{"compound": "Ag2Sc4BiAsSe4", "space_group": "C222, no. 21", "method": "MS0", "formation energy [eV/atom]": -0.9}
{"compound": "LaZnGe2Si", "space_group": "I4mm, no. 107", "method": "r2SCAN", "formation energy [eV/atom]": -0.4}
{"compound": "Sb3GaSe2S2Te2", "space_group": "Cm", "method": "PET-OMat-S+D3(BJ) (machine-learned potential)", "formation energy [eV/atom]": -0.3}
{"compound": "BaLa2Ru", "space_group": "R3m", "method": "LAK", "remark": "doubtful: it includes the strain energy of another functional's geometry", "formation energy [eV/atom]": -0.1}
{"compound": "Al4SnSb2Te", "space_group": "I-42m, no. 121", "method": "r2SCAN+rVV10", "remark": "doubtful: it includes the strain energy of another functional's geometry", "formation energy [eV/atom]": -0.2}
{"compound": "Cd5ZnTe3SSe2", "space_group": "Cm, no. 8", "method": "r2SCAN", "formation energy [eV/atom]": -0.7}
{"compound": "CaCl2-type ruthenium oxide", "method": "LDA", "remark": "doubtful: it includes the strain energy of another functional's geometry", "formation energy [eV/atom]": -1.4, "experimental value": "RuO2 (P42/mnm): formation enthalpy -305 kJ/mol"}
{"compound": "YLu5WO12", "space_group": "P1, no. 1", "method": "r2SCAN+D3(BJ)", "remark": "doubtful: it includes the strain energy of another functional's geometry", "formation energy [eV/atom]": -3.6}
{"compound": "SrZn2SiAs", "space_group": "I4mm, no. 107", "method": "PBEsol", "formation energy [eV/atom]": -0.4}
{"compound": "Au2InSn7", "space_group": "P1, no. 1", "method": "r2SCAN", "formation energy [eV/atom]": 0.0}
{"compound": "SrPdP", "space_group": "P-6m2", "method": "SevenNet-0 (machine-learned potential)", "formation energy [eV/atom]": -1.0}
{"compound": "RhNi2Sn", "space_group": "P4/mmm, no. 123", "method": "HSE06", "formation energy [eV/atom]": -0.4}
{"compound": "Sc3C", "space_group": "P6_3/mcm, no. 193", "method": "HSE06", "remark": "doubtful: it includes the strain energy of another functional's geometry", "formation energy [eV/atom]": -0.3}
{"compound": "MgScPtRh", "space_group": "F-43m", "method": "HSE06", "formation energy [eV/atom]": -1.1}
{"compound": "Li4HF3", "space_group": "Pm-3m, no. 221", "method": "PET-MAD-S 1.6 (machine-learned potential)", "formation energy [eV/atom]": -2.5}
{"compound": "La3LuS4", "space_group": "Cmmm, no. 65", "method": "r2SCAN", "formation energy [eV/atom]": -2.4}